{"compound": "theta-Al2O3", "space_group": "C2/m, #12", "system": "silicon replacing aluminum (Si_Al), charge 0, spin 1/2, on the Al site with 4 O at a mean 1.77 Å, about C1 symmetry, nucleus: O with 1 Si at 1.69 Å and 2 Al at 1.88 to 1.92 Å, 1.69 Å from the atom with the most spin", "method": "PBEsol on HSE06 geometries", "remark": "this charge is never the stable one", "a_iso(¹⁷O) [MHz]": -119, "¹⁷O anisotropic hfi parameter (A∥ − a)/2 [MHz]": -8.47, "quadrupolar coupling constant χ of oxygen-17 [MHz]": 3.65, "Voronoi atomic spin population ρ [electrons]": 0.072}
{"compound": "monoclinic HfO2", "space_group": "P21/c", "system": "C on O's site next to Mg on Hf's site, charge +1, spin 1/2, on the O site with 3 Hf at a mean 2.08 Å, about C1 symmetry, nucleus: O with 4 Hf at 2.12 to 2.27 Å and 1 O at 2.42 Å, 2.47 Å from the atom with the most spin", "method": "PBEsol on HSE06 geometries", "a_iso(¹⁷O) [MHz]": -8.04, "¹⁷O anisotropic hfi parameter (A∥ − a)/2 [MHz]": -2.86, "quadrupolar coupling constant χ of oxygen-17 [MHz]": -0.90, "Voronoi atomic spin population ρ [electrons]": 0.023}